Computed values

Task: estimate the rev-vdW-DF2//r2SCAN+rVV10 result for the reaction Zn* + 2 HCl(g) + CO(g) → Zn vacancy holding 2 H + ZnCl2(CO)(g) at a top Zn atom (originally bonded to 3 O) on bare wz-ZnO(10-10) (1.34 nm² surface cell) (remark: not checked against measurements).
Answer: net reaction energy per atom removed -1.36 eV

Q: What does r2SCAN+rVV10 give for the reaction Hf* + 4 F* + 2 Hhfac(g) → HfF2(hfac)2(g) + 2 HF(g) at the added Hf atom (originally bonded to 6 F) on HfF4(100) + 1 HfF4 unit (1.52 nm² surface cell) (remark: this method missed its lab check on which materials etch)?
A: The net reaction energy per atom removed is 1.59 eV.